DFT results

With PBEsol ΔSCF on r²SCAN+rVV10 geometries, we obtain for a Cl atom (bonded to Ta; Cl-Ta 2.30 Å) of intact adsorbed TaCl5 on clean Si(100)-p(2×2) surface with asymmetric dimers (adsorption density 0.85 nm⁻²) (remark: not checked against measurements; partly dissociated, with a bond stretched by over 18%; at best metastable, as a reacted form is lower; less sure, as electrons probably drifted into a level that the hole pulls down; a charge-transfer final state, so the main line may lie higher) a ΔBE(Cl 2p3/2) vs. Cl bonded to Ta at 2.27 Å in TaCl₅(g) of -2.11 eV.
Calculations on an O atom (neighbours Zn at 1.85 Å (which has 3 O), Zn at 1.93 Å (4 O), In at 2.04 Å (4 O); 2.91 Å from the defect) at an O vacancy (charge 0; the missing O was bonded to 1 In and 1 Ga; nearest metals In at 1.6 Å, Ga at 1.6 Å, In at 3.2 Å, Zn at 3.6 Å and Ga at 3.8 Å) in amorphous InGaZnO4 of low density (4.75 g/cm³) with LAK on r²SCAN geometries (remark: such values missed their lab check; a learned potential made the glass) yield a ¹⁷O quadrupole coupling C_Q (eQV_zz/h) of 4.79 MHz and a quadrupolar asymmetry of 0.27.
With r²SCAN, we obtain for an O atom (bonded to 2 Ga and 1 Zn; 3.37 Å from the defect) at interstitial H (charge -1; as a hydroxyl; nearest metals Ga at 2.4 Å, Zn at 2.6 Å, In at 2.8 Å, In at 2.9 Å and Ga at 3.2 Å) in a-InGaZnO (In:Ga:Zn = 1:4:1) (remark: not checked against measurements; a learned potential made the glass; metals trap two of the electrons, and in HSE06 such forms are almost never as stable as charge +1; without the cell's charged background, about 0.2 eV higher per unit of positive charge; with the core hole its sign may differ) an initial-state oxygen 1s core-electron binding energy minus its mean value in the film without defects of -0.34 eV and an O 1s binding energy shift in the initial-state approximation, relative to the same atom without the defect of 0.07 eV.
With r²SCAN+rVV10, we obtain for the reaction GeH4(g) → GeH3* + H* (dissociative adsorption; GeH3 goes to the Ge atom and H to the Si atom) at the two atoms of one dimer (bare Si and bare Ge) on clean Si0.75Ge0.25(001)-2×1, strained to the lattice of Si (−1.0%) (2.36 nm² cell) (remark: one random arrangement of the alloy) a ZPE correction to the adsorption energy of the unreacted adsorbed state of 0.03 eV.
With RPBE//rev-vdW-DF2, we obtain for RhI* + * → Rh* + I* on Rh(111), with * a surface site an intrinsic activation energy of the surface step, from the adsorbed reactant of 0.19 eV.
Calculations on a single CH₄ molecule on suspended graphene with a one-ring hexavacancy whose 6 edge carbons are substituted by oxygen (physically adsorbed) with r²SCAN+rVV10 yield a total magnetization of 0.00 μ_B.
With HSE06 on r²SCAN geometries, we obtain for an O atom (bonded to 2 In, 1 Ga and 1 Zn; 2.78 Å from the defect) at interstitial H (charge +1; as a hydroxyl; nearest metals Ga at 2.3 Å, Zn at 2.6 Å, Ga at 2.9 Å, In at 3.1 Å and Ga at 3.2 Å) in a-InGaZnO (In:Ga:Zn = 2:2:1) (remark: such values missed their lab check; a learned potential made the glass; includes a lasting rearrangement of the glass) a ¹⁷O quadrupole coupling C_Q (eQV_zz/h) of 3.62 MHz.
With r²SCAN, we obtain for a Zn atom (bonded to 5 O; 3.97 Å from the defect) at an O vacancy (charge 0; the missing O was bonded to 3 In; nearest metals In at 1.6 Å, In at 2.0 Å, In at 2.3 Å, In at 3.6 Å and In at 3.6 Å) in amorphous oxide of In and Zn in the atomic ratio 2:1 (remark: such values missed their lab check; a learned potential made the glass; it may ionize in a larger cell) a ⁶⁷Zn quadrupole coupling C_Q (eQV_zz/h) of 10.9 MHz and a quadrupolar asymmetry of 0.36.
Calculations on the gas-phase dissociative ionization e⁻ + SiH(OEt) → Si(OEt) + H⁺ + 2 e⁻ with CCSD(T)//ωB97X-D3(BJ) (remark: not checked against measurements) yield an E_th (thermochemical, 0 K) of 16.78 eV.
With RPBE//r²SCAN+rVV10, we obtain for the reaction H* + H* → H2(g) (recombinative desorption) at two bonded surface atoms (Ga-H and As-H) on otherwise clean GaAs(110) surface (lateral cell area of 1.35 nm²) (remark: not checked against measurements) an E_rxn to fully separated products of -0.18 eV, a reaction energy with products still adsorbed of -0.10 eV and an energy cost of desorbing the gaseous product from the surface of -0.08 eV.
Calculations on dissociative electron capture by gaseous Si₂Br₆ to give SiBr₃⁻ and SiBr₃ (parent molecule: hexabromodisilane) with r²SCAN-D4//ωB97X-D3(BJ) (remark: not checked against measurements) yield an E_th (thermochemical, 0 K) of -0.07 eV.
With RPBE//rev-vdW-DF2, we obtain for acac* → CH₃C(O)CHC(CH₂)O* + H* on the Ru(10-11) surface (acac: acetylacetonate) an intrinsic activation energy of the surface step, from the adsorbed reactant of 0.17 eV.